[r2SCAN] amorphous Ga-Zn-O with Ga:Zn = 1:2, Zn atom (neighbours O at 1.92, 2.01 and 2.02 Å; H at 1.60 Å; nearest metal Zn at 2.80 Å; 1.6 Å from the defect) at interstitial H (charge -1; as H on metal; nearest metals Zn at 1.6 Å, Zn at 1.7 Å, Ga at 2.7 Å, Zn at 3.0 Å and Ga at 3.5 Å) (remark: not checked against measurements; a learned potential made the glass; usually not the lowest form at this charge; includes a lasting rearrangement of the glass; without the cell's charged background, about 0.2 eV higher per unit of positive charge; with the core hole its sign may differ): Zn 1s BE shift (initial state only) vs. mean Zn BE of the defect-free film = 0.59 eV, initial-state contribution to the Zn 1s binding energy shift, referenced to the same atom with no defect present = 0.16 eV
[r2SCAN] amorphous Ga-Zn-O with Ga:Zn = 1:5, Zn atom (neighbours O at 1.95, 1.97, 1.99 and 2.02 Å; nearest metal Zn at 2.90 Å; 2.44 Å from the defect) at interstitial H (charge +1; as a hydroxyl; nearest metals Zn at 2.4 Å, Zn at 2.6 Å, Zn at 3.1 Å, Ga at 3.1 Å and Zn at 3.1 Å) (remark: not checked against measurements; a learned potential made the glass; without the cell's charged background, about 0.2 eV higher per unit of positive charge; with the core hole its sign may differ): Zn 1s BE shift (initial state only) vs. mean Zn BE of the defect-free film = 0.23 eV, initial-state contribution to the Zn 1s binding energy shift, referenced to the same atom with no defect present = 0.26 eV
[r2SCAN] amorphous In-Zn oxide (In:Zn = 1:2), Zn atom (bonded to 4 O; 2.77 Å from the defect) at interstitial H (charge -1; as a hydroxyl; nearest metals Zn at 2.5 Å, Zn at 2.6 Å, Zn at 2.6 Å, In at 2.7 Å and In at 2.7 Å) (remark: not checked against measurements; a learned potential made the glass; it may ionize in a larger cell; metals trap two of the electrons, and in HSE06 such forms are almost never as stable as charge +1; includes a lasting rearrangement of the glass; without the cell's charged background, about 0.2 eV higher per unit of positive charge; with the core hole its sign may differ): Zn 1s BE shift (initial state only) vs. mean Zn BE of the defect-free film = 0.30 eV, initial-state contribution to the Zn 1s binding energy shift, referenced to the same atom with no defect present = 0.01 eV
[r2SCAN] amorphous In-Zn-O with In:Zn = 1:5, Zn atom (bonded to 5 O; 2.51 Å from the defect) at interstitial H (charge +1; as a hydroxyl; nearest metals Zn at 2.2 Å, Zn at 2.3 Å, Zn at 2.5 Å, Zn at 2.8 Å and Zn at 2.9 Å) (remark: not checked against measurements; a learned potential made the glass; without the cell's charged background, about 0.2 eV higher per unit of positive charge; with the core hole its sign may differ): Zn 1s BE shift (initial state only) vs. mean Zn BE of the defect-free film = -0.33 eV, initial-state contribution to the Zn 1s binding energy shift, referenced to the same atom with no defect present = 0.00 eV
[r2SCAN] amorphous Ga-Zn-O with Ga:Zn = 1:1, Zn atom (bonded to 3 O; to 4 O without the defect; 2.93 Å from the defect) at an O vacancy (charge +2; the missing O was bonded to 1 Ga and 2 Zn; nearest metals Ga at 2.3 Å, Zn at 2.4 Å, Zn at 2.9 Å, Ga at 2.9 Å and Ga at 3.1 Å) (remark: not checked against measurements; a learned potential made the glass; without the cell's charged background, about 0.2 eV higher per unit of positive charge; with the core hole its sign may differ): Zn 1s BE shift (initial state only) vs. mean Zn BE of the defect-free film = 1.16 eV, initial-state contribution to the Zn 1s binding energy shift, referenced to the same atom with no defect present = 0.91 eV